Calculated properties

* thermal ALD of MoSi2 on Mo/Si-terminated tetragonal MoSi2(110) from Mo(C6H6)2, then SiH4, then H2, doses: 10 Pa for 2 s then 100 Pa for 10 s then 100 Pa for 10 s, with 5 s purges: a mean-field microkinetic model on r2SCAN+rVV10//rev-vdW-DF2 (worse than guessing on published processes) (remark: this model missed its lab check; the model has no sink for the precursor's carbon, so any that stays limits growth; no growth of MoSi2, with solid SiC favoured; that may be false, as this functional puts deposition too far uphill) net Mo loading per cycle at T = 200 °C 0.030 atoms/nm², net Si loading per cycle at T = 200 °C 0.059 atoms/nm²